Computed values

In experiments on Na2SO4 (Fddd), the density is 2.69 g/cm³ (288 to 298 K) and the cohesive energy is 2877.2 kJ/mol, or 4.26 eV per atom (298 K). Calculations on thenardite (Na2SO4) with r2SCAN+rVV10 yield a crystal density of 2.75 g/cm³, an energy above the convex hull of competing phases of -146 meV atom⁻¹ and a cohesive energy of 4.40 eV/atom. With DFT (r2SCAN), we obtain for Hg2O (P21/c) a formation enthalpy of -0.24 eV/atom. Calculations on Pm3AgSnS7 (P63) with DFT (r2SCAN) (remark: without LO-TO splitting) yield a highest Γ-point phonon frequency of 393 cm^-1. With DFT (r2SCAN), we obtain for NbTaBaO6 (P3c1) a cell volume per atom of 15.6 Å³/atom. With DFT (r2SCAN), we obtain for PdTe (R-3m) a Fermi velocity (RMS average) of 8.52 10⁵ m/s and a r2SCAN Drude plasma frequency averaged in the layer plane of 6.95 eV. Calculations on InPd2Te (Fm-3m) with r2SCAN+rVV10 yield a formation enthalpy of -0.25 eV/atom. With PBEsol with the coupling to phonons, we obtain for Nb3ZrC4 (P-3m1) a linear specific heat coefficient of 17.36 mJ/(mol K²). With r2SCAN+rVV10, for the best-conducting or the mean polarisation, we obtain for ordered PtGa1.5Al0.5 (Pn-3m) a lowest plasmon energy ħω_p (highest-conductivity or averaged polarization) of 17.33 eV. With DFT (r2SCAN), we obtain for AlMg (P4/mmm) an α_sol (flat surface) of 18 %, a localised surface plasmon Q factor (−ε_1/ε_2) for 633 nm light of 0.81, a reflectance R at λ = 633 nm of 82 %, a visible light transmittance of a film 10 nm thick of 10 %, a reflectivity difference ΔR between polarisations at λ = 633 nm of 12 points and a principal plasma energy ratio ħω_p,mid/ħω_p,max of 1. In the lab, Mo3Si2 (tetragonal, I4/mcm) shows a density of 8.08 g/cm³ (theoretical density). Calculations on Mo3Si2 (P4/mbm) with DFT (r2SCAN) yield a crystal density of 8.03 g/cm³, an energy above the convex hull of competing phases of 148 meV atom⁻¹, a cohesive energy of 5.50 eV/atom and a N(E_F) of 0.58 per eV per atom. In experiments on SnWO4 (β, cubic, P213), the band gap is 2.6 eV. With DFT (r2SCAN), we obtain for SnWO4 (P21/c) a theoretical energy gap of 2.46 eV. With DFT (r2SCAN), we obtain for Ga2CaF6 (P21/c) a net magnetization of 0.00 μB per atom.